First-principles data

A surface W atom (bonded to H and 10 W, and to As of the adsorbate; level with the adsorbate-free surface's top heavy atom; one of 3 alike) beside reacted AsH3 (split into As (on W) and 3 × H (on W)) on W(110) (clean surface) (coverage 0.88 per nm²) was studied in PBEsol ΔSCF on r2SCAN+rVV10 geometries (remark: its lab check passed, but had no case like this; other products may be lower), where its core-level W 4f7/2 binding energy (from the Fermi level, calibrated to one measured line) equals 31.28 eV and its core-level W 4f7/2 binding-energy shift (relative to the substrate's own line) equals -0.11 eV.

A W atom (bonded to 1 O at 2.38 Å, 10 W at 2.67 to 3.18 Å and 1 Hf at 3.23 Å; in the electrode's outer plane) in a stack of monoclinic HfO2(010) between W(110) electrodes was studied in LAK ΔSCF on r2SCAN geometries (remark: atoms' shifts narrowly missed their lab check; one small model of the interface), where its core-level W 4f7/2 binding energy (from the Fermi level, calibrated to one measured line) equals 30.86 eV and its core-level W 4f binding-energy shift (relative to the mean line inside the electrode) equals -0.22 eV.

Within PBEsol ΔSCF on r2SCAN+rVV10 geometries, a W atom (in F4W; bonded to 4 F, and to Mo of the surface) of the adsorbed product of the step WF5* → WF4* + F* (earlier: WF6 dissociates at its bond to F) on Mo(110) (clean surface) (coverage 0.89 per nm²) (remark: its lab check passed, but had no case like this; its calibration, in a metal, may not carry over; the product may have lower forms; less sure for a transition metal in a compound) is found to have a core-level W 4f7/2 binding energy (from the Fermi level, calibrated to one measured line) of 32.83 eV.

A W atom (in Cl3W; bonded to 3 Cl, and to 4 Ru of the surface) of the adsorbed product of the step WCl4* → WCl3* + Cl* (earlier: WCl5 dissociates at its bond to Cl) on bare Ru(0001) (coverage 0.99 per nm²) was studied in r2SCAN ΔSCF on r2SCAN+rVV10 geometries (remark: its lab check passed, but had no case like this; its calibration, in a metal, may not carry over; the product may have lower forms; less sure for a transition metal in a compound), where its core-level W 4f7/2 binding energy (from the Fermi level, calibrated to one measured line) equals 32.02 eV.

Within r2SCAN ΔSCF on r2SCAN+rVV10 geometries, a W atom (in F5W; bonded to 5 F, and to Si of the surface) of reacted WF6 (split into F5W (on Si) and F (on Si)) on clean NiSi(010) (Pnma setting, b the shortest axis) (coverage 0.89 per nm²) (remark: its lab check passed, but had no case like this; the thin slab distorts; the surface is metastable, as it has a lower form; its calibration, in a metal, may not carry over; other products may be lower; less sure for a transition metal in a compound) is found to have a core-level W 4f7/2 binding energy (from the Fermi level, calibrated to one measured line) of 33.77 eV.

Within LAK ΔSCF on r2SCAN geometries, a W atom (bonded to 1 O at 2.16 Å and 10 W at 2.73 to 3.28 Å; bonded to the added O; 3.1 Å into the electrode from the electrode's outer plane that the polarization points towards) at interstitial O (3.0 Å into the electrode from the electrode's outer plane that the polarization points towards) in a stack of o-phase Hf$_{0.5}$Zr$_{0.5}$O$_{2}$ with W(001) top and bottom electrodes and 6.0 added O per nm² (remark: atoms' shifts narrowly missed their lab check; one small model of the interface; the stack has a lower, rebuilt form) is found to have a core-level W 4f7/2 binding energy (from the Fermi level, calibrated to one measured line) of 31.44 eV and a core-level W 4f binding-energy shift (relative to the mean line inside the electrode without the defect) of 0.40 eV.

Within r2SCAN ΔSCF on r2SCAN+rVV10 geometries, a W atom (in Cl3OW; bonded to O and 3 Cl, and to 2 Ru and Al of the surface) of reacted WOCl4 (split into Cl3OW (on Al and Ru) and Cl (on Al and Ru)) on bare RuAl(110) surface (coverage 1.00 per nm²) (remark: its lab check passed, but had no case like this; its calibration, in a metal, may not carry over; other products may be lower; less sure for a transition metal in a compound) is found to have a core-level W 4f7/2 binding energy (from the Fermi level, calibrated to one measured line) of 32.95 eV.

The mean line of the regular W atoms inside the electrode in a stack of sandwich of non-crystalline SiO$_{2}$ between tungsten (110) slabs enriched in oxygen by 1.8 atoms per nm² was studied in LAK ΔSCF on r2SCAN geometries (remark: one small model of the interface; the stack has a lower, rebuilt form), where its core-level W 4f7/2 binding energy (from the Fermi level, calibrated to one measured line) equals 31.18 eV.